With hybrid DFT (HSE06), we obtain for the neutral Sc_In defect (site 1 of 2) in In2Sc3YN6 in P3m1 (48-site supercell, all Δμ = 0 relative to the elemental phases) (remark: doubtful: it includes the strain energy of another functional's geometry) a defect formation energy of -4.49 eV.

Calculations on the neutral Va_N defect (site 1 of 3) in Ti8N4O in P-4m2 (26-site supercell, all Δμ = 0 relative to the elemental phases) with DFT (LDA) (remark: doubtful: it includes the strain energy of another functional's geometry) yield a defect formation energy of 4.58 eV.